First-principles data

r²SCAN predicts that a thin (001)-oriented layer of CuAuSn intermetallic (~13 Å slab cut parallel to {001} of the tetragonal parent structure, with Pb occupying the outermost Sn sites) (remark: doubtful) has a near-Fermi-level density of states (DOS, window half-width ≈ 0.2 eV) of 0.406 states/eV per atom.

GGA-PBE predicts that the (110) surface plane of TaNiSi (tantalum nickel silicide) in F-43m (4.0 Å thick film) has a near-Fermi-level density of states (DOS, window half-width ≈ 0.2 eV) of 1.463 states/eV per atom.

GGA-PBEsol predicts that the (110) surface plane of MoGeSi in I4mm (4.6 Å thick film) has a near-Fermi-level density of states (DOS, window half-width ≈ 0.2 eV) of 0.746 states/eV per atom.

r²SCAN+D3(BJ)-ATM predicts that the (100) surface plane of ZrAgZnC2 (zirconium silver zinc carbide) in I-4m2 (8.1 Å thick film) has a near-Fermi-level density of states (DOS, window half-width ≈ 0.2 eV) of 0.278 states/eV per atom.